Computed values

B substituting for one Al atom at a depth of 1.1 Å in Al-terminated Al3Ta(110) | RPBE on rescaled rev-vdW-DF2 geometries (remark: the same calculation in rev-vdW-DF2 missed its lab check on pure metals) | substitution energy E_sub with BH3 gas minus 3/2 H2 as the B reservoir and solid Al as the Al reservoir 1.28 eV | seg. energy (ref. like site at depth 4.0 Å, negative favors this site) 0.67 eV
180° domain wall on (010) in polar orthorhombic (Pca21) ZrO2, with the tetragonal pattern reversed and the polar layers in register, which is locally Pbca, strained across the polar axis by +3% along a and 0% along b | LDA on r²SCAN+rVV10 geometries (remark: not checked against measurements) | domain wall energy -13 mJ/m² | barrier per unit wall area for the whole wall to advance one step, oxygen through the cation plane 176.7 mJ/m²
oxygen vacancy with incorporated hydrogen near the interface between amorphous Al2O3 and the amorphous InGa3Zn2O8 beneath it, 1.2 Å from interface 1 on the amorphous Al2O3 side | HISS (remark: one site in one model; not checked against measurements) | E_bind of H (isolated-atom reference, positive = stable against loss of the atom), same charge 0 with and without the atom 1.39 eV | energy gain on capture of a free H atom (positive if bound), Fermi level at the a-InGa3Zn2O8 conduction band minimum 2.96 eV
a-In-Ga-O (cation ratio In:Ga = 1:1), In atom (bonded to 6 O at 2.07 to 2.57 Å), quenched structure 2, no defects | r2SCAN (remark: such values missed their lab check, which had only other elements; a learned potential made the glass; the sign means little, as η is near 1) | QCC C_Q for In-115 -220 MHz | asymmetry ηQ of the quadrupole coupling tensor 0.98
corundum (alumina), substitutional Pt impurity at the Al site (Pt_Al), charge -3, atom: O with 3 Al at 1.78 to 1.88 Å, 1 Pt at 1.96 Å and 1 O at 2.23 Å, 2.0 Å from the defect | HSE06 ΔSCF on r²SCAN geometries (remark: such values missed their lab check) | ΔBE(O 1s) vs. defect-free bulk -1.63 eV
S adatom on freestanding monolayer 1T-PtS2 | rev-vdW-DF2 (remark: depends on the cell's size; not checked against measurements) | binding energy of the free neutral atom to the sheet (positive if bound) 2.59 eV
diamond cubic Si (space group Fd-3m), Al on Si's site next to In on Si's site, in its lowest form at each charge | HSE06 | relaxation volume in charge state 0 17.5 Å³ | slope of the defect formation energy versus biaxial strain in the (001) plane (tensile positive) for charge state 0 -135 meV/% | strain sensitivity of the defect formation energy under [110] uniaxial tensile stress, signed minimum over orientations (q = 0) -113 meV/% | rate of change of the formation energy with uniaxial-stress tensile strain along [110], q = 0, highest value over orientations -13 meV/%
hydrogenated amorphous silicon carbonitride (SiCN:H) with 21% H (modelled as Si46N32C26H28), reaction Si-C + H2O → Si-OH + H-C of one molecule with one Si-C bond, at one 1.92 Å bond picked as typical, with the attacked Si bonded to 1 H, 1 N and 2 C, and the leaving C to 4 Si at angles of 97°, 111° and 119° to the bond | rev-vdW-DF2 on r²SCAN+rVV10 geometries (remark: barely checked against measurements; the glass is a bond-switching model; this glass's gap and easiest reactions may be those of defects; probably about 0.2 eV too low, to judge by coupled cluster on molecules) | barrier height ΔE‡ relative to the infinitely separated molecule and glass 1.14 eV | barrier to reaction from the molecule's energetically most favourable state beside the bond 1.64 eV
wurtzite-type Al0.67Sc0.33N with boron substituted on 4.17% of the cation sites, zero stress, one Al30Sc16B2N48 special quasirandom structure (SQS) | r2SCAN (remark: the same calculation in r2SCAN+rVV10 missed its lab check) | thickness-extensional coupling factor squared, k_t² 22.0 %
Ru⁺ + NH2 + 2e⁻ product channel in the electron ionization of gas-phase Ru(NH2) | r²SCAN-D4//ωB97X-D3(BJ) (remark: not checked against measurements; an atom's spin-orbit lowering may be too small) | reaction threshold energy from thermochemistry at 0 K 10.20 eV
zinc-blende ZnSe (space group F-43m), B on Se's site | r2SCAN | Bader charge of the B atom in charge state +1 -0.18 e | Bader charge of the B atom in charge state 0 -0.41 e | Bader charge of the B atom in charge state -2 -0.67 e
NaTaO3 ilmenite, zero applied stress | LDA (remark: not checked against measurements; the ilmenite-type cell's phonons weren't tested) | E − E_perovskite 204.7 meV per formula unit